Calculated properties

compound	symmetry	functional	calculated band gap [eV]
InAlPSb	P3m1	HSE	0.74
Sn₂Ti₂O₇	C2/m	PBEsol+SOC	0.46